Simulation summary

We ran ωB97M-V/SMD//B3LYP-D4 on Ge–Ge oxidation by H2O2(aq) in the GeH2(GeH3)-GeH3 cluster model of Ge (4 further explicit waters, etchant at 1 mol/L, one-step oxidation) (remark: this method missed its lab check) and found that its electronic energy of the pre-reaction complex with respect to the separated reactants is -27.0 kJ/mol, its electronic energy of the transition state relative to the separated reactants (2 Ge-O bonds form, Ge-Ge breaks and O-O breaks) is 115.7 kJ/mol and its ΔE_el(separated reactants → product complex) is -381.8 kJ/mol.
When Si–Si scission of Si(SiH3)(OH)2-SiH3 (a cluster representing silicon) by HF in combination with HCl in aqueous medium (3 further explicit waters, etchant at 1 mol/L, its parts already together, associative path) is calculated with ωB97M-V/SMD//B3LYP-D4 (remark: this method missed its lab check), the electronic energy of the pre-reaction complex with respect to the separated reactants is -50.4 kJ/mol.